Computed values

formula & space group & theory & remark & result \\
\hline
Mo on CdSe(0001) & - & r2SCAN with HSE06 band edges & this method failed a lab check: a barrier's change between two contacts on one III–V crystal; this method failed a lab check: a barrier's change between two nitrides or other such compounds on Si or Ge & electron Schottky barrier -0.556 eV; hole Schottky barrier 1.97 eV \\
amorphous Ta0.9Zr0.1O1.49N0.64 on 4H-SiC & - & r2SCAN with hybrid band edges & a learned potential made the glass; this method failed a lab check: barrier for electrons & conduction-band offset ΔE_c (barrier for electrons) -0.292 eV \\
orthorhombic Nb₅B₆(010)/cubic Mo(100) interface & - & r2SCAN+rVV10 & - & W_sep 7.45 J/m^2; d_min (film–substrate) 2.55 angstrom; work function difference (Nb₅B₆ minus Mo) 0.362 eV \\
cubic NaBr(110)/tetragonal HfSiO₄(100) interface & - & r2SCAN+rVV10 & - & W_sep 0.911 J/m^2; d_min (film–substrate) 2.16 angstrom; interface dipole barrier -1.07 eV \\
hexagonal Nb₂GaC(0001)/hexagonal AlN(0001)A & - & r2SCAN+rVV10 with HSE06 band edges & this method failed a lab check: a barrier's change between two metals on one substrate & electron Schottky barrier 2.52 eV; hole Schottky barrier 3.12 eV \\
tetragonal Ti₅Si₄(001)/tetragonal Sr₃SiO₅(101) interface & - & r2SCAN+rVV10 & this method failed a lab check: work of separation & W_sep 1.92 J/m^2 \\
cubic Co(100)/rhombohedral B₆O(011̄2) & - & r2SCAN+rVV10 with HSE06 band edges & this method failed a lab check: a barrier's change between two metals on one substrate & electron Schottky barrier 1.22 eV; hole Schottky barrier 1.58 eV \\
monoclinic H2 N9 Ta5 & C2/m, no. 12 & DFT (r2SCAN) & - & atomic volume 11.7 A^3/atom \\
hexagonal ZnS(101̄0) [4H polytype]/orthorhombic Bi₂O₂S(110) & - & r2SCAN+rVV10 with HSE06 band edges & - & VBO (ZnS − Bi₂O₂S) -0.399 eV; CBO (ZnS − Bi₂O₂S) 1.71 eV \\
cubic CaO(100)/cubic BaTe(100), fit 2 & - & r2SCAN+rVV10 with HSE06 band edges & - & VBO (CaO − BaTe) -1.19 eV; CBO (CaO − BaTe) 2.07 eV \\
P42/mnm SnO2(101) on R3m KBrO3(11-20) & - & r2SCAN+rVV10 & - & W_sep 0.917 J/m^2; d_min (film–substrate) 2.11 angstrom; interface dipole barrier 1.69 eV \\
orthorhombic ZnGeN₂(010)/SiO₂(101) (P4₁2₁2) interface & - & r2SCAN+rVV10 & - & d_min (film–substrate) 1.72 angstrom \\